First-principles data

## UI2O8 (P21/c), P substituting for O (site 2 of 4), 1 in 32
DFT (PBEsol) results
substitutional energy: 6.18 eV